Computed values

## L21 NbRu₂Al, Pd_Al, 1 in 8
GGA-PBEsol results
ΔE_sub: 2.71 eV

## Hf₃ZrBi₂As₂ (P3m1), Pb_As (next to 6 Hf), 1 in 8
PET-OMAD-S (machine-learned potential) results
ΔE_sub: 2.52 eV

## Y₃IrPdAgIn₃ (P3), Sn_In, 1 in 9
SevenNet-0 (machine-learned potential) results
ΔE_sub: -0.34 eV

## SnGe3Se8 (C2), P substituting for Se (site 4 of 4), 1 in 24
r2SCAN meta-GGA results
ΔE_sub: 1.61 eV

## V5S4 (I4/m), Ni substituting for V (7-fold site), 1 in 15
SOGGA results
ΔE_sub: 1.32 eV

## Mg2B (P-3m1), C substituting for B, 1 in 18
r2SCAN meta-GGA results
ΔE_sub: 0.70 eV

## Nb₄Cr₄CN₃ (Amm2), S_N (site 2 of 2), 1 in 6
GGA-PBEsol results
ΔE_sub: 3.12 eV

## hexagonal Mg₃BN₃, Ta_Mg (3-fold site), 1 in 24
HSE06 hybrid DFT results
ΔE_sub: 2.67 eV

## monoclinic Na₃ScF₆, Se_F (site 1 of 3), 1 in 24
r2SCAN+rVV10 results
ΔE_sub: 6.46 eV

## ZrTaSe₄ (P3̄m1), S_Se (next to 3 Ta), 1 in 16
r2SCAN+D3(BJ) results
ΔE_sub: -0.41 eV

## SrPtGa₃ (C2/c), Li_Ga (5-fold site), 1 in 18
GGA-PBEsol results
ΔE_sub: 0.77 eV

## WGe₂ (I4/mmm), Pt_W, 1 in 9
MACE-MPA-0 (machine-learned potential) results
ΔE_sub: 0.26 eV